Simulation summary

* a-InGaZnO (In:Ga:Zn = 4:2:3), In atom (bonded to 6 O; 2.89 Å from the defect) at interstitial H (charge +1; as a hydroxyl; nearest metals Zn at 2.5 Å, Zn at 2.7 Å, Zn at 2.8 Å, In at 2.9 Å and Ga at 3.6 Å): DFT-r2SCAN (remark: such values missed their lab check, which had only other elements; a learned potential made the glass) quadrupole coupling C_Q of ¹¹⁵In -162 MHz, field-gradient asymmetry η 0.19
* InGaZnO4 with an amorphous structure, In atom (bonded to 6 O; 2.66 Å from the defect) at interstitial H (charge +1; as a hydroxyl; nearest metals Zn at 2.4 Å, Zn at 2.5 Å, Zn at 2.5 Å, In at 2.7 Å and Ga at 2.9 Å): HSE06 on r²SCAN geometries (remark: such values missed their lab check, which had only other elements; a learned potential made the glass) quadrupole coupling C_Q of ¹¹⁵In -250 MHz
* a-InGaZnO (In:Ga:Zn = 3:1:1), In atom (bonded to 5 O and 1 H; to 6 O without the defect; 2.01 Å from the defect) at an O vacancy holding one H (charge -1; as H on metal; the missing O was bonded to 2 In and 1 Zn; nearest metals In at 1.6 Å, In at 2.1 Å, In at 2.2 Å, Zn at 2.6 Å and Zn at 3.1 Å): LAK on r²SCAN geometries (remark: such values missed their lab check, which had only other elements; a learned potential made the glass; it may ionize in a larger cell; metals trap two of the electrons, and in HSE06 such forms are almost never as stable as charge +1) quadrupole coupling C_Q of ¹¹⁵In -170 MHz
* a-InGaZnO (In:Ga:Zn = 2:1:2), In atom (bonded to 6 O; 3.47 Å from the defect) at interstitial H (charge -1; as H on metal; nearest metals Zn at 1.7 Å, Zn at 1.7 Å, In at 2.7 Å, In at 3.2 Å and Zn at 3.4 Å): LAK on r²SCAN geometries (remark: such values missed their lab check, which had only other elements; a learned potential made the glass; usually not the lowest form at this charge) quadrupole coupling C_Q of ¹¹⁵In -226 MHz
* amorphous In-Ga oxide (In:Ga = 3:1), In atom (bonded to 6 O; 3.80 Å from the defect) at an O vacancy holding two H (charge 0; as two H on metals; the missing O was bonded to 3 In; nearest metals In at 1.9 Å, In at 2.1 Å, In at 2.1 Å, In at 3.7 Å and In at 3.7 Å): LAK on r²SCAN geometries (remark: such values missed their lab check, which had only other elements; a learned potential made the glass) quadrupole coupling C_Q of ¹¹⁵In 200 MHz
* amorphous In-Ga-Zn oxide (In:Ga:Zn = 3:1:2), In atom (bonded to 5 O; 2.97 Å from the defect) at interstitial H (charge -1; as H on metal; nearest metals Zn at 1.7 Å, Zn at 1.7 Å, In at 3.0 Å, In at 3.2 Å and Ga at 3.3 Å): HSE06 on r²SCAN geometries (remark: such values missed their lab check, which had only other elements; a learned potential made the glass; the structure isn't a minimum in HSE06; usually not the lowest form at this charge; includes a lasting rearrangement of the glass) quadrupole coupling C_Q of ¹¹⁵In 121 MHz
* amorphous In-Zn mixed oxide with a molar In-to-Zn ratio of 5:1, In atom (neighbours O at 2.14, 2.16, 2.17, 2.25, 2.25 and 2.29 Å; nearest metal In at 3.08 Å; 2.72 Å from the defect) at interstitial H (charge +1; as a hydroxyl; nearest metals In at 2.6 Å, In at 2.7 Å, In at 2.7 Å, In at 2.8 Å and In at 3.0 Å): DFT-r2SCAN (remark: such values missed their lab check, which had only other elements; a learned potential made the glass) quadrupole coupling C_Q of ¹¹⁵In 132 MHz, field-gradient asymmetry η 0.77
* amorphous In-Ga mixed oxide with a molar In-to-Ga ratio of 2:1, In atom (with a share of the trapped electrons; neighbours O at 2.14, 2.19, 2.31 and 2.36 Å; nearest metal In at 2.84 Å; 1.7 Å from the defect) at an O vacancy (charge 0; the missing O was bonded to 2 In and 1 Ga; nearest metals In at 1.7 Å, In at 1.7 Å, Ga at 2.6 Å, Ga at 3.1 Å and Ga at 3.3 Å): DFT-r2SCAN (remark: such values missed their lab check, which had only other elements; a learned potential made the glass; it may ionize in a larger cell) quadrupole coupling C_Q of ¹¹⁵In -295 MHz, field-gradient asymmetry η 0.29